DFT results

crystal & symmetry & case & functional & cubic-to-harmonic force ratio in percent at classical thermal displacements & % of heat-carrying phonon scattering from 4ph processes & percentage of κ$_{lat}$ carried by phonon coherences \\
\hline
Al$_5$Bi$_3$O$_{12}$ & Ia$\bar{3}$d, No. 230 & at 300 kelvin & r2SCAN & 13 & 13 & 46 \\
Bi$_2$CaBa$_2$ & Cmc2$_1$, No. 36 & at 300 kelvin & r2SCAN+rVV10 & 19 & 8 & 6 \\
perovskite CrTmO$_3$ & - & at 300 kelvin & r2SCAN+U & 14 & 9 & 4 \\
InCdAgS$_3$ & Cm, No. 8 & at 300 kelvin & r2SCAN+rVV10 & 23 & 42 & 9 \\
VAgRb$_2$Se$_4$ & Fddd, No. 70 & at 300 kelvin & r2SCAN+rVV10 & 22 & 28 & 28 \\
monoclinic NbAlO$_4$ & C2/m, No. 12 & at 300 kelvin & r2SCAN & 13 & 7 & 3 \\
FeSe2 & Pa-3 & at 300 K & r2SCAN & 11 & 4 & 2 \\
double perovskite MoNiSr$_2$O$_6$ & I4/m, No. 87 & at 300 kelvin & r2SCAN+U & 15 & 18 & 16 \\
Zn2SnGeAs4 & I-4 & at 600 K & r2SCAN & 24 & 16 & 3 \\
orthorhombic AlSmO$_3$ & - & at 300 kelvin & r2SCAN & 12 & 6 & 8 \\
Yb2CuGe4O12 & P-1 & at 600 K & r2SCAN & 22 & 20 & 24 \\
SmNaS$_2$ & R$\bar{3}$m, No. 166 & at 600 kelvin & r2SCAN & 29 & 17 & 8 \\